First-principles data

1. pristine Ru(0001), Hf atom (bonded to 4 N, and to Ru of the surface) of intact adsorbed Hf(NMe2)4, adsorption density 0.99 nm⁻²: r2SCAN+rVV10 shortest Hf–N bond length 2.09 Å, longest Hf–N bond length 2.14 Å, bond length between adsorbate Hf and surface Ru 2.85 Å, z coordinate relative to the highest non-hydrogen atom of the slab without adsorbate 2.5 Å
2. silanol-terminated SiO2 (α-cristobalite, (101) face) with 4.9 single ≡Si–OH sites per nm², Hf atom (in a molecule with no bond to the surface; bonded to 4 N) of intact adsorbed Hf(NEtMe)4, adsorption density 0.61 nm⁻²: r2SCAN+rVV10 (remark: at best metastable, as a reacted form is lower) shortest Hf–N bond length 2.01 Å, longest Hf–N bond length 2.15 Å, z coordinate relative to the highest non-hydrogen atom of the slab without adsorbate 3.1 Å
3. p(2×1)-O/Mo(110) (0.5 ML, threefold hollow), Hf atom (bonded to 3 N and 5 C, and to 2 O of the surface) of intact adsorbed HfCp(NMe2)3, adsorption density 0.89 nm⁻²: r2SCAN+rVV10 (remark: at best metastable, as a reacted form is lower) shortest Hf–N bond length 2.09 Å, longest Hf–N bond length 2.33 Å, shortest Hf–C bond length 2.55 Å, longest Hf–C bond length 2.60 Å, shortest Hf–O bond length to the surface 2.23 Å, distance from Hf to the farthest surface O atom bonded to it 2.43 Å
4. pristine GaAs (110) facet, Hf atom (in C6H18HfN3; bonded to 3 N, and to 2 As of the surface) of the adsorbed product of the step Hf(NMe2)4 → Hf(NMe2)3* + NMe2*, adsorption density 0.74 nm⁻²: r2SCAN+rVV10 (remark: the product may have lower forms) shortest Hf–N bond length 1.99 Å, longest Hf–N bond length 2.22 Å, shortest Hf–As bond length to the surface 2.69 Å, distance from Hf to the farthest surface As atom bonded to it 3.25 Å, z coordinate relative to the highest non-hydrogen atom of the slab without adsorbate 1.7 Å
5. (0001) surface of β-Si3N4 with NH2 and NH coverages of 6.0 and 6.0 nm⁻², Hf atom (in C12H30HfN3; bonded to 3 N, and to 2 N of the surface) of the adsorbed product of the step N-H* + Hf(NEt2)4 → N-Hf(NEt2)3* + HNEt2, adsorption density 0.67 nm⁻²: r2SCAN+rVV10 (remark: the product may have lower forms) shortest Hf–N bond length 2.05 Å, longest Hf–N bond length 2.14 Å, shortest Hf–N bond length to the surface 2.12 Å, distance from Hf to the farthest surface N atom bonded to it 2.73 Å, z coordinate relative to the highest non-hydrogen atom of the slab without adsorbate 1.8 Å
6. bare Al(111), Hf atom (bonded to 4 N, and to 2 Al of the surface) of intact adsorbed Hf(NMe2)4, coverage 0.91 per nm²: r2SCAN+rVV10 shortest Hf–N bond length 2.03 Å, longest Hf–N bond length 2.35 Å, bond length between adsorbate Hf and surface Al 3.12 Å, z coordinate relative to the highest non-hydrogen atom of the slab without adsorbate 2.9 Å
7. amorphous HfO2 with 6.7 OH per nm², Hf atom (in C6H18HfN3; bonded to 3 N, and to 2 O of the surface) of the adsorbed product of the step O-H* + Hf(NMe2)4 → O-Hf(NMe2)3* + HNMe2, coverage 0.84 per nm²: r2SCAN+rVV10 (remark: one small patch, and a learned potential made the glass; the product may have lower forms) shortest Hf–N bond length 2.04 Å, longest Hf–N bond length 2.25 Å, shortest Hf–O bond length to the surface 1.88 Å, distance from Hf to the farthest surface O atom bonded to it 2.22 Å, z coordinate relative to the highest non-hydrogen atom of the slab without adsorbate 0.2 Å
8. clean (100) surface of silicon with p(2×2) ordering of buckled dimers, Hf atom (bonded to 3 N and 5 C, and to Si of the surface) of intact adsorbed HfCp(NMe2)3, adsorption density 0.85 nm⁻²: r2SCAN+rVV10 (remark: partly dissociated, with a bond stretched by over 18%) shortest Hf–N bond length 2.06 Å, longest Hf–N bond length 2.50 Å, shortest Hf–C bond length 2.53 Å, longest Hf–C bond length 2.58 Å, bond length between adsorbate Hf and surface Si 2.98 Å, z coordinate relative to the highest non-hydrogen atom of the slab without adsorbate 2.2 Å
9. bare hexagonal La2O3(0001) surface, Hf atom (in C6H18HfN3; bonded to 3 N, and to 2 O of the surface) of the adsorbed product of the step Hf(NMe2)4 → Hf(NMe2)3* + NMe2*, adsorption density 0.83 nm⁻²: r2SCAN+rVV10 (remark: the product may have lower forms) shortest Hf–N bond length 2.08 Å, longest Hf–N bond length 2.16 Å, shortest Hf–O bond length to the surface 1.97 Å, distance from Hf to the farthest surface O atom bonded to it 2.19 Å, z coordinate relative to the highest non-hydrogen atom of the slab without adsorbate 2.3 Å